WMoSe₄ (space group Cmm2) by r2SCAN+rVV10 => W–Se nearest-neighbor distance 2.52 Å, Mo–Se nearest-neighbor distance 2.53 Å
Bi₃GaO₆ (space group Cmc2₁) by r2SCAN meta-GGA => Ga–O nearest-neighbor distance 1.82 Å, Bi–O nearest-neighbor distance 2.16 Å